clean tungsten (110) surface, HfCl4 adsorbed on a full inhibitor layer of 1,2-ethanedithiol (bound by ethanedithiol → C2H5S2* + ½ H2; 3.4 per nm²), less one molecule per cell,, A = 1.48 nm² per cell by optB88-vdW//r2SCAN+rVV10 (remark: not checked against measurements) -> E_ads of the molecule (negative = bound) -2.30 eV
clean ruthenium (0001) surface, tricarbonyl(trimethylenemethane)ruthenium adsorbed on a full inhibitor layer of butyltrihydroxysilane (bound by Si(nBu)(OH)3 → SiC4H11O3* + ½ H2; 5.1 per nm²), less one molecule per cell,, A = 1.57 nm² per cell by optB88-vdW//r2SCAN+rVV10 (remark: not checked against measurements; the reference layer relaxed to a lower form) -> E_ads of the molecule (negative = bound) -0.70 eV
clean copper (111) surface, reaction [C6H6N]* + Hf(MeCp)2Me(OMe) → Me* + [C6H6N]Hf(MeCp)2(OMe) (Hf(MeCp)2Me(OMe) = methoxo(methyl)bis(methylcyclopentadienyl)hafnium) at a full inhibitor layer of aniline (bound by aniline → C6H6N* + ½ H2; 5.4 per nm²), less one molecule per cell,, 1.48 nm² slab cell, gas phase at 10 Pa by transition-state theory on rev-vdW-DF2//r2SCAN+rVV10 (remark: not checked against measurements; a surface atom is drawn up, over an unknown barrier; from a constrained structure, not a true saddle; the top may be a constrained point on the way into the layer; with estimated vibrations) -> Ea(from adsorbed state, 250 °C) in the Arrhenius rate law 2.16 eV, log10[k(250 °C)/s⁻¹] for the adsorbed precursor state reacting -9.2, log10 of the backward rate constant (s⁻¹) at 250 °C 3.5, log10 of the reaction probability at 250 °C -23.8
hydroxylated monoclinic HfO2(-111), with 2.3 terminal OH and 2.3 bridging OH per nm², reaction Ru(tmm)(CO)3 → Ru(tmm)(CO)2* + CO (Ru(tmm)(CO)3 = tricarbonyl(trimethylenemethane)ruthenium) at a full inhibitor layer of (dimethylamino)trimethylsilane (bound by SiMe3(NMe2) + H* → SiC3H9* + C2H7N; 3.1 per nm²), less one molecule per cell,, 1.31 nm² cell by HSE06-D3(BJ)//r2SCAN+rVV10 (remark: not checked against measurements; the reference layer relaxed to a lower form) -> ΔE‡ relative to the separated reactants 1.95 eV, Ea from the adsorbed state 2.55 eV, change in transition-state energy on inhibition, inhibited minus uninhibited, most favourable site on each surface 1.34 eV, energy of the adsorbed products relative to the separated reactants 1.70 eV, reaction energy from the separated reactants to the separated products 1.71 eV
amorphous SiO2 film surface with an areal OH density of 4.1/nm², HfCl4 adsorbed on a full inhibitor layer of phenol (bound by phenol + OH* → C6H5O* + H2O; 4.1 per nm²), less one molecule per cell,, A = 1.45 nm² per cell by transition-state theory on HSE06-D3(BJ)//r2SCAN+rVV10 (remark: not checked against measurements; one patch of a glass that a learned potential made; the slab has a lower form; with estimated vibrations) -> Arrhenius desorption activation energy of the intact molecule at 250 °C 0.61 eV, log10 of the rate coefficient for molecular desorption in s⁻¹ at 150 °C 9.2, log10 of the rate coefficient for molecular desorption in s⁻¹ at 250 °C 10.6, log10 of the rate coefficient for molecular desorption in s⁻¹ at 350 °C 11.6
clean TiN(100) surface, reaction [C4H9S]* + Ru(cymene)(chd) → [C4H9S]Ru(cymene)* + chd (Ru(cymene)(chd) = (1,3-cyclohexadiene)(p-cymene)ruthenium) at a full inhibitor layer of butanethiol (bound by BuSH → C4H9S* + ½ H2; 5.6 per nm²), less one molecule per cell,, 1.78 nm² slab cell, gas phase at 10 Pa by transition-state theory on rev-vdW-DF2//r2SCAN+rVV10 (remark: not checked against measurements; from a constrained structure, not a true saddle; its electronic state is in doubt; the final products' energy is unknown; the reference layer relaxed to a lower form; with estimated vibrations) -> log10 of the net turnover frequency in s⁻¹ at 150 °C, neglecting competing reactions -50.0, log10 of the net turnover frequency in s⁻¹ at 250 °C, neglecting competing reactions -40.9, log10 of the net turnover frequency in s⁻¹ at 350 °C, neglecting competing reactions -34.7